Calculated properties

Calculations on the (110) face of CrW [Pm-3m] (4.2 Å thick film) with GGA-PBEsol yield a mean density of states in a window of roughly ±0.2 eV centred on E_F of 1.240 states/eV per atom.
Calculations on Sc4Ti2Zn7 [R3m] with r²SCAN yield a magnetic moment per atom of 0.4 Bohr magnetons per atom.
With MACE-MPA-0 (machine-learned potential), we obtain for the (010) face of Ta2Ti2Zn [Fmmm] (4.3 Å thick film) a specific surface energy of 1.7 J/m2.
Calculations on the (010) face of Cd5S2SeTe2 [Cm] (6.5 Å thick film) with GGA-PBEsol yield an ionization potential of 5.5 eV.
Calculations on the (100) face of CaLa2Ni2 [Cmmm] (8.3 Å thick film) with r2SCAN+rVV10 yield a specific surface energy of 0.9 J/m2.
With r2SCAN+D3(BJ), we obtain for a 2D sheet of SbSe3Si [R-3] (number of layers: 2) an ionization potential of 5.4 eV.
With MACE-MPA-0 (machine-learned potential), we obtain for the Li_Cr defect (12-fold site) in C6Cr23 [Fm-3m] (substituted fraction x = 1/23) a substitutional energy of 1.2 eV.
Calculations on AgAuCs6O2 [P-6m2] with HSE yield a formation energy from the elements of -0.6 eV atom⁻¹.